Calculated properties

| formula | system | method | remark | quadrupole coupling C_Q of ²H [MHz] | field-gradient asymmetry η |
|---|---|---|---|---|---|
| low-density amorphous structure of InGaZnO₄ at 5.24 grams per cubic centimetre | H atom (of a hydroxyl; nearest O at 1.012 and 1.59 Å; its O has Ga at 1.93 Å (which has 3 O), In at 2.09 Å (5 O), In at 2.62 Å (6 O)) at interstitial H (charge -1; as a hydroxyl; nearest metals Ga at 2.5 Å, In at 2.6 Å, In at 2.8 Å, In at 2.8 Å and In at 3.1 Å) | HSE06 on r²SCAN geometries | such values missed their lab check, which had only other elements; a learned potential made the glass; metals trap two of the electrons, and in HSE06 such forms are almost never as stable as charge +1 | 0.168 | 0.13 |